Calculated properties

DFT-r2SCAN predicts that Cs2ZnO2 (space group I4/mmm) has a ΔH_f of -1.40 eV/atom. DFT-PBEsol predicts that Al2In2As3Sb on +0%-strained AlGa3Sb4 (cation first) has an unsigned barrier strain of 2.14 %. DFT-HSE06 gives BaSrMg4Sb4 (space group P-3m1) a magnetic moment per atom of 0.00 μB per atom. r2SCAN+rVV10 predicts that ZnAl2Se2S2 (space group P-4m2) has a V/N of 22.9 Å³/atom. VASP (PBEsol) gives GaSb doped to 10^19.45 cm⁻³ with magnesium, grown at 700 °C in 10^−1 bar of hydrogen with the anion chemical potential a fraction 0.66 of the way from the anion-poor to the anion-rich limit, and subsequently annealed at 450 °C a log10 of the hole concentration in cm⁻³ of 19.60, a log10 of the compensating charge density in cm⁻³ of 14.89, a base-10 logarithm of the equilibrium solubility in cm⁻³ of 20.07 and a chemical-potential supersaturation of -0.231 eV. VASP (PBEsol with hybrid band edges) gives ZnTe:P ([P] = 10^18.5 cm⁻³, growth temperature 1000 °C, anion share 0) a log10 of the hole concentration in cm⁻³ of 18.34, a log10 of the compensating charge density in cm⁻³ of 17.19, a base-10 logarithm of the equilibrium solubility in cm⁻³ of 19.54 and a chemical-potential supersaturation of -0.505 eV. r2SCAN+rVV10 gives the (210) surface of TiPdPb (space group F-43m) a surface energy γ of 1.62 J m-2. DFT-r2SCAN predicts that Zr4Pt4Ga2SbTe (space group I-4) (no spin) has a V/N of 20.9 Å³/atom. the study of a defect (r2SCAN, against HSE06's band edges, with one trapped carrier's self-interaction removed) predicts that Pb incorporated on the Bi sublattice in LuBi2O4I (space group P4/mmm) has a mid-gap defect formation energy in the most favourable chemical-potential limit of 0.37 eV. r2SCAN+rVV10 gives ZrPdPt (space group I4mm) a V/N of 17.2 Å³/atom. DFT-HSE06 gives Li2HfO3 (space group C2/c) a magnetic moment per atom of 0.00 μB per atom. DFT-r2SCAN gives Sr2BiGaO6 (space group I4/m) a ΔH_f of -2.18 eV/atom.